1. RuSi (Pm-3m), Li migration by the vacancy mechanism, on Ru's site, paired with a vacancy of Ru: DFT-r2SCAN lithium Bader net charge in the minimum-energy state 0.83 e, Li magnetic moment in the lowest-energy configuration 0 μB, relaxation volume Ω$_{rel}$ of the lowest-energy state -6.3 Å3, d$_{min}$(Li-Si) in the lowest-energy configuration 2.50 angstrom, d$_{min}$(Li-Ru) in the lowest-energy configuration 2.88 angstrom
2. ZrB2 (P6/mmm), Li migration by the vacancy mechanism, on Zr's site, paired with a vacancy of Zr: DFT-r2SCAN q$_{Bader}$(Li) at the transition state 0.85 e, Li magnetic moment at the saddle point 0 μB, relaxation volume at the saddle point -1.7 Å3, closest Li-B contact in the saddle-point configuration 2.28 angstrom, closest Li-Zr contact in the saddle-point configuration 2.61 angstrom
3. Li on W's site in amorphous W2C, mean over sites: DFT-r2SCAN (remark: a learned potential made the glass) net atomic charge of Li from Bader analysis 0.84 e, V$_{Bader}$(Li) 2.9 Å3, atomic magnetic moment of Li 0 μB, minimum interatomic distance to Li 2.12 angstrom
4. MoC (P-6m2), interstitial Li: DFT-r2SCAN q$_{Bader}$(Li) 0.75 e, Li magnetic moment 0 μB, relaxation volume 6.1 Å3, shortest Li-C interatomic distance 1.77 angstrom, shortest Li-Mo interatomic distance 2.25 angstrom
5. titanium diboride (P6/mmm, no. 191), interstitial lithium diffusion: DFT-r2SCAN lithium Bader net charge in the minimum-energy state 0.75 e, Li magnetic moment in the lowest-energy configuration 0 μB, relaxation volume Ω$_{rel}$ of the lowest-energy state 8.7 Å3, d$_{min}$(Li-B) in the lowest-energy configuration 1.83 angstrom, d$_{min}$(Li-Ti) in the lowest-energy configuration 1.97 angstrom
6. B1 magnesium oxide, lithium–hydrogen defect pair ($\mathrm{Li_{Mg}}$–$\mathrm{H_{i}}$), charge 0, atom: Li with 1 H at 1.74 Å and 5 O at 1.85 to 2.31 Å, part of the defect: DFT-r2SCAN ground-state Bader charge of Li 0.84 e
7. amorphous Ta$_{40}$W$_{35}$Si$_{25}$ with one added Li atom, initially placed in the largest voids and relaxed, averaged over sites: DFT-r2SCAN (remark: a learned potential made the glass) Bader charge of Li at its equilibrium site 0.79 e, V$_B$(Li), relaxed site 2.6 Å3, magnetic moment of Li at rest 0 μB, separation of the lithium atom from its closest neighbor in the relaxed state 2.25 angstrom
8. α-gallium nitride, lithium–lithium defect pair ($\mathrm{Li_{Ga}}$–$\mathrm{Li_{i}}$), charge -1, atom: Li with 4 N at 1.85 to 2.23 Å and 1 Li at 1.92 Å, part of the defect: DFT-r2SCAN ground-state Bader charge of Li 0.82 e
9. OsAl (Pm$\bar{3}$m, no. 221), vacancy-assisted lithium migration, Al-site substitutional–vacancy pair, vacancy also on the Al site: DFT-r2SCAN (remark: in the lowest pair an atom of Os has filled the Al vacancy and left its own site empty) lithium Bader net charge in the minimum-energy state 0.83 e, Li magnetic moment in the lowest-energy configuration 0 μB, relaxation volume Ω$_{rel}$ of the lowest-energy state -2.9 Å3, d$_{min}$(Li-Os) in the lowest-energy configuration 2.56 angstrom, d$_{min}$(Li-Al) in the lowest-energy configuration 2.91 angstrom